Task: estimate the MACE-MPA-0 (machine-learned potential) result for YBiAl2O6 (space group I-42m).
Answer: average volume per atom 10.8 Å^3/atom

Q: What does HSE06@PBE give for Ga6In2S3Se5 (space group No. 156) (-0.8% uniaxial deformation along [11-20])?
A: The theoretical minimum direct energy gap is 1.548 eV.

Experiment gives Ti0.5Si0.5O2 (alloy) a static permittivity of 23 (sol-gel film calcined at 600 C, 0.5 kHz to 13 MHz, approximate).
Task: estimate the DFT (PBE) result for TiSiO4 (space group F-43m) (+0.75% biaxial strain in the (001) plane).
Answer: static εr 5.0

Task: estimate the PET-MAD-S 1.6 (machine-learned potential) result for ordered ZnS0.2Te0.8 (space group No. 160).
Answer: lowest zone-center optical phonon frequency (negative if imaginary) 32.70 cm-1

Q: What does DFT-LDA give for Cl6K2Sn (space group No. 225)?
A: The theoretical band gap Eg is 2.06 eV.

Task: estimate the DFT (PBE) result for Tl3AsSe2S (space group Cm) (-0.8% uniaxial strain along [001]).
Answer: a-axis length 7.873 Å, unit cell dimension b 10.09 Å, unit cell dimension c 6.320 Å, mass density 6.712 g/cm3, mean nearest-neighbour distance 2.641 Å and shortest Tl–neighbor distance in the first coordination shell 3.017 Å

Task: estimate the r2SCAN meta-GGA result for Pb2RuMnO6 (space group I4/m).
Answer: largest single-site spin moment (m_max) 3.740 Bohr magnetons

Task: estimate the revTPSS result for TiAl3-type Ni3Ta.
Answer: N(E) within ~0.2 eV of EF 0.390 states/eV per atom and Fermi velocity averaged over the Fermi surface 4.261 10⁵ m/s

Task: estimate the DFT (PBE) result for C2SiTa (space group No. 186).
Answer: E_form 0.08 eV atom⁻¹

Task: estimate the DFT (PBE) result for a sheet of Sb4S3Te3.
Answer: electron affinity (EA) 4.86 eV

Task: estimate the Tersoff (force field) result for ordered Si0.125Ge0.875 (space group No. 215) ((111)-plane biaxial strain: +0.8%).
Answer: total energy per atom referenced to zero strain 1.648 meV atom⁻¹ and average in-plane stress (tensile positive) 1.463 GPa

Q: What does PBE+U give for Ni2O6S (space group No. 136)?
A: The largest single-site spin moment (m_max) is 1.700 Bohr magnetons.